First-principles data

## trigonal CsCaNpCl6 in P-31c, no. 163
r2SCAN+U results
magnetic moment: 0.44 μB/atom

## rhombohedral Sr4RuO6 in R-3c, no. 167
r2SCAN shifted to the HSE06 gap results
refractive index at long wavelengths: 2.06
electronic permittivity: 4.24
refractive index at 589 nm: 2.17
birefringence at long wavelengths: 0.035
birefringence at 589 nm: 0.023
onset of direct absorption at 1 per μm: 2.18 eV

## hexagonal Mg2CoGe in P6_3/mmc, no. 194
DFT-r2SCAN results
volume: 16.2 Å³/atom

## monoclinic Hf2Ti3Ge4 in P2_1/c, no. 14
DFT-r2SCAN results
electrons per atom (filled shells, Ge 4p): 3.1
band centre from the Fermi level (filled shells, Ge 4p): -3.24 eV

## Pr2SiO4(CO3) in P-1
DFT-r2SCAN results
electron density of states mass: 3.9 m_e
effective density of conduction states at 300 K: 1.9e+20 per cm³
distance to the next conduction band: 0.35 eV
hole mass: 3.1 m_e
hole density of states mass: 3.7 m_e
effective density of valence states at 300 K: 1.8e+20 per cm³

## orthorhombic LuIrSi in Pnma, no. 62
DFT-r2SCAN results
states at the Fermi level per eV per atom of its element (Lu 5d): 0.33
states at the Fermi level per eV per atom of its element (Lu 4f): 0.003
states at the Fermi level per eV per atom of its element (Ir 5d): 0.25
states at the Fermi level per eV per atom of its element (Si 3p): 0.17

## rhombohedral Zr2Pt3Au3 in R32, no. 155
DFT-r2SCAN results
nearest neighbours (Pt–Au): 2.64 Å
nearest neighbours (Zr–Pt): 2.89 Å

## orthorhombic La2SbS5Br in Pnma, no. 62
DFT-r2SCAN results
mean Bader basin volume (La): 20.8 Å³
mean Bader basin volume (Sb): 22.1 Å³
mean Bader basin volume (S): 25.5 Å³
mean Bader basin volume (Br): 31.3 Å³

## CoNiZn2 in P4/mmm
DFT-r2SCAN results
colour CIELAB (L*): 81
colour CIELAB (a*): 1
colour CIELAB (b*): 8
colour CIELAB (C*): 8

## rhombohedral RbLi6TaO6 in R-3m, no. 166
DFT-r2SCAN results
energy above hull: 0.0 meV/atom
cohesive energy: 4.89 eV/atom
density: 4.73 g/cm³
formation energy with spin-orbit coupling: -2.375 eV/atom

## ZrVAs in I4/mmm
DFT-r2SCAN results
reflectance (450 nm): 54 %
reflectance (550 nm): 56 %
reflectance (633 nm): 55 %
reflectance (650 nm): 55 %

## Ti2TaPd8 in C2/m
DFT-r2SCAN results
field gradient Vzz (Ti): -0.28 ×10²¹ V/m²
field gradient's asymmetry (Ti): 0.77
quadrupole coupling size (Ti): 1.69 MHz
highest NQR line (Ti): 0.340 MHz
field gradient Vzz (Ta): -7.29 ×10²¹ V/m²
field gradient's asymmetry (Ta): 0.84